Q: What does rev-vdW-DF2 give for an Ag₉Cu(101) slab (P4/m, tetragonal) (6.8 Å film) (remark: doubtful: it includes the strain energy of another functional's geometry)?
A: The surface energy σ is 1.21 J/m^2.

Q: What does HSE06 give for a MgPt₂Al(100) slab (I4/mmm, tetragonal) (6.1 Å film) (remark: doubtful: it includes the strain energy of another functional's geometry)?
A: The surface energy σ is 1.57 J/m^2.

Task: estimate the r2SCAN result for a ScNbP(010) slab (Pnma, orthorhombic) (7.1 Å film).
Answer: surface energy σ 2.13 J/m^2

Task: estimate the r²SCAN+rVV10 result for a strontium disulfide(010) slab (C2/c, monoclinic) (4.5 Å film).
Answer: surface energy σ 0.78 J/m^2

Q: What does r2SCAN give for an AgHg₂InS₄(010) slab (Cm, monoclinic) (8.2 Å film)?
A: The surface energy σ is 0.27 J/m^2.

Q: What does PBEsol give for a Hf₂Ta₃VC₆(100) slab (C2/m, monoclinic) (4.7 Å film)?
A: The surface energy σ is 3.82 J/m^2.

Q: What does r2SCAN give for a CsAlSe₂(001) slab (C2/c, monoclinic) (11.1 Å film)?
A: The surface energy σ is 0.46 J/m^2.

Task: estimate the r2SCAN result for the (010) surface of Ge6SiC (Cm) (9.4 Å film).
Answer: surface energy σ 0.83 J/m^2

Task: estimate the r2SCAN result for a Cu₂ZnSnSeTe₃(010) slab (Cm, monoclinic) (4.2 Å film).
Answer: surface energy σ 0.40 J/m^2

Q: What does PBEsol give for a CaBe₂P₂(11-20) slab (P-3m1, trigonal) (9.3 Å film)?
A: The surface energy σ is 0.89 J/m^2.

Task: estimate the HSE06 result for the (001) surface of CuSbS2 (C2/c) (10.6 Å film) (remark: doubtful: it includes the strain energy of another functional's geometry).
Answer: surface energy σ -0.01 J/m^2

Task: estimate the LDA result for a Zr₅TiZn₆(010) slab (Cmmm, orthorhombic) (20.7 Å film) (remark: doubtful: it includes the strain energy of another functional's geometry).
Answer: surface energy σ 2.01 J/m^2

Task: estimate the r2SCAN result for a HgIn₂PbCl₄(010) slab (C2/m, monoclinic) (8.7 Å film).
Answer: surface energy σ 0.17 J/m^2

Task: estimate the SCAN+rVV10 result for a Ti₂RhC(11-20) slab (R-3m, rhombohedral) (8.9 Å film) (remark: doubtful: it includes the strain energy of another functional's geometry).
Answer: surface energy σ 2.67 J/m^2

Q: What does PET-OMat-S (machine-learned potential) give for a Sc₆As₂S(110) slab (C2/m, monoclinic) (3.5 Å film)?
A: The surface energy σ is 1.26 J/m^2.

Task: estimate the r2SCAN result for a NiAuSn₆(100) slab (C2/m, monoclinic) (9.4 Å film).
Answer: surface energy σ 0.59 J/m^2